First-principles data

CaGaSbO5 (#15), electrons; HSE06 + spin-orbit coupling; Seebeck coefficient at 900 K and a carrier concentration of 1e+18 cm⁻³ -505 μV/K; Seebeck coefficient at 900 K and a carrier concentration of 1e+19 cm⁻³ -309 μV/K; Seebeck coefficient at 900 K and a carrier concentration of 1e+20 cm⁻³ -134 μV/K
C12H16Br2N2Na2O7S2 (C2), electrons; r2SCAN + spin-orbit coupling (remark: The electrons are so heavy that they may hop rather than move in bands, which the calculation assumes); Seebeck coefficient at 900 K and a carrier concentration of 1e+18 cm⁻³ -788 μV/K; Seebeck coefficient at 900 K and a carrier concentration of 1e+19 cm⁻³ -590 μV/K; Seebeck coefficient at 900 K and a carrier concentration of 1e+20 cm⁻³ -391 μV/K; Seebeck coefficient at 900 K and a carrier concentration of 1e+21 cm⁻³ -186 μV/K